Computed values

Task: estimate the r2SCAN result for a near-interface Si dangling bond (back-bonds to 2 Si, 1 O) with its Si replaced by P, HfSiO4 on Si(001) (interface 2 (lower Si(001) face in contact with HfSiO4), 0.6 Å into the Si) (remark: one site in one model; not checked against measurements).
Answer: passivation reaction energy (negative if exothermic) exchanging atoms with black P and Si (Fermi level at mid-gap of Si) -0.34 eV